Computed values

Task: estimate the r²SCAN+rVV10 result for Ta0.44Si0.37Hf0.19O2.22 glass (remark: a learned potential made the glass).
Answer: Cahill-Pohl minimum thermal conductivity at 300 K 0.81 W/(m K), Cahill-Pohl lower limit to the thermal conductivity at high T 0.87 W/(m K), compressional wave velocity 4.24 km s⁻¹ and transverse sound velocity 2.42 km s⁻¹

Q: What does r²SCAN+rVV10 give for Ge0.36As0.27P0.07Te0.3 glass (remark: a learned potential made the glass; its conductivities tend to be high)?
A: The Cahill-Pohl minimum thermal conductivity at 300 K is 0.36 W/(m K), the Cahill-Pohl lower limit to the thermal conductivity at high T is 0.37 W/(m K), the compressional wave velocity is 2.86 km s⁻¹ and the transverse sound velocity is 1.61 km s⁻¹.